DFT results

Compound, Space group, Case, Theory, Remark, Result
gaseous TaHF3⁻, -, "singlet, anion of: trifluorohydridotantalum", ωB97X-D3(BJ), -, zero-point energy 0.305 eV; lowest harmonic wavenumber 121 cm-1; highest harmonic wavenumber 1667 cm-1
a shorted capacitor of tetragonal (P4mm) BaTiO3 (001) between TiN(001) electrodes, -, "17 cation planes thick, ending in TiO2, rock-salt TiN strained to fit the film, abrupt single-domain model", RPBE on r2SCAN+rVV10 geometries, "the same calculation in HSE06 missed its lab check; the electrode is strained by up to 6.1%; carriers spilled into the film in r2SCAN+rVV10, so barriers and fields reflect a pinned band edge, not the interface", electron barrier (interface that the polarization points away from) -0.08 eV; electron barrier (interface that the polarization points toward) -0.26 eV; hole barrier (interface that the polarization points away from) 1.97 eV; hole barrier (interface that the polarization points toward) 2.15 eV
substitutional Ti at the Al site 2.5 Å below the Al/Sc-terminated Al3Sc(111) surface, -, -, r2SCAN+rVV10 on rescaled rev-vdW-DF2 geometries, the same calculation in rev-vdW-DF2 missed its lab check on pure metals, "substitution energy (Ti taken from solid Ti, Al returned to solid Al) 0.81 eV; segregation energy (from the like site 4.9 Å deep, negative if this site is favored) -0.10 eV"
amorphous Ta2O5 with 4.7 OH per nm², -, "band of the Ta-O stretch of OH bonded to Ta (the higher in wavenumber of 2 such; 3 modes per cell), 1.3 nm² cell", DFT-PBEsol, "such values missed their lab check in r2SCAN+rVV10; one small patch, and a learned potential made the glass", harmonic wavenumber (intensity-weighted mean) 706 cm-1
Al(C2H5)2I adsorbed on Al-terminated θ-CuAl2(001), -, -, r2SCAN+rVV10//rev-vdW-DF2, the same calculation in rev-vdW-DF2 missed its lab check, "adsorption energy (negative if bound) -1.65 eV; formation energy (against Al(s), CH4(g), HI(g) and H2(g)) 0.45 eV"
an O vacancy near the interface of monoclinic HfO2(001) on amorphous SiO2, -, "4.8 Å into the amorphous SiO2 from interface 1, at a site bonded to 2 Si", TASK, one site in one model; a metastable level in HSE06; the same calculation in HSE06 missed its lab check, transition level above valence band of monoclinic HfO2 (+2/+1) 1.15 eV; transition level above valence band of monoclinic HfO2 (+1/0) 0.77 eV
GaN, P63mc, "recoiling Ga atom, wurtzite structure, bonded to 4 N, 192-atom cell at 0 K, kicked about 3° off the line of one of its bonds, away from that neighbour, 67° from pointing at a bonded neighbour, 72° from the c axis, on a line that passes 1.3 Å from the Ga atom 4.3 Å ahead, one trajectory after a recoil of 24.8 eV", r2SCAN molecular dynamics, -, potential energy over the perfect crystal's (at 5.37 fs) 1.18 eV; potential energy over the perfect crystal's (at 8.1 fs) 2.16 eV; potential energy over the perfect crystal's (at 12.28 fs) 3.77 eV; potential energy over the perfect crystal's (at 18.09 fs) 6.37 eV; potential energy over the perfect crystal's (at 25.94 fs) 9.85 eV; potential energy over the perfect crystal's (at 39.04 fs) 12.86 eV
Σ17 (334)[1-10] symmetric tilt grain boundary in rock-salt TiN, -, -, r2SCAN + Landauer transport, this method missed its lab check on pure metals' clean boundaries; may not be converged, specific resistance 0.922 fΩ m²; mean electron reflection probability 54.8 %; Landauer conductance per area 0.5941 ×10¹⁵ S/m²
gas-phase reaction MoOF4 + SiH4 → Mo(O)HF3 + SiH3F, -, -, PBE0-D3(BJ), -, magnitude of the transition state's imaginary frequency 284 cm-1; Si-H distance in the transition state (breaking bond) 1.669 Å; Mo-F distance in the transition state (breaking bond) 2.097 Å; Mo-H distance in the transition state (forming bond) 1.900 Å; F-Si distance in the transition state (forming bond) 1.848 Å
regular Al-O bond near the interface of amorphous Al2O3 on β-Ga2O3(-201), -, "1.7 Å into the amorphous Al2O3 from interface 1, total charge 0, reaction: among the atoms of Al-O + H2, a step that breaks Al-O and forms Al-H", DFT-HSE06, one path at one site in one model; a more direct path may be much lower; an end point may not be fully relaxed; the path dips below its start; not checked against measurements, forward barrier 0.19 eV
the reaction MoO2(CH3C(O)CHC(CH2)O)(acac)* → MoO2(acac)* + CH3C(O)CHC(CH2)O* on Mo(111), -, acac: acetylacetonate, RPBE//rev-vdW-DF2, this method puts whole depositions too far uphill, reaction energy (each species adsorbed separately) -0.61 eV
clean InP(001)-(2×4) in the mixed-dimer model, -, "neutral Mg atom on In's site, 2.77 nm² simulation cell", r2SCAN+rVV10, this method missed its lab check, segregation energy from the sixth atomic layer to the top atomic layer (negative if favourable) 0.30 eV; segregation energy from the sixth atomic layer to the second atomic layer (a fourfold site next to one cation) (negative if favourable) -0.05 eV; segregation energy from the sixth atomic layer to the second atomic layer (a fourfold site next to two cations) (negative if favourable) 0.10 eV; segregation energy from the sixth atomic layer to the second atomic layer (a threefold site next to one cation) (negative if favourable) -0.13 eV; segregation energy from the sixth atomic layer to the fourth atomic layer (negative if favourable) -0.25 eV